DFT results

InAl3N3Sb in Pm by DFT-PBEsol => avg. NN distance at the Sb site (4 neighbors) 2.617 angstrom
VSb4 in C2/c by DFT-PBEsol => avg. NN distance at the Sb site (4 neighbors) 2.794 angstrom
monoclinic Be₂Si₂PSb₃ in No. 5 by DFT-HSE06 => avg. NN distance at the Sb site (4 neighbors) 2.505 angstrom
monoclinic Tl₃InP₂Sb₂ in No. 5 by DFT-r2SCAN => avg. NN distance at the Sb site (4 neighbors) 2.866 angstrom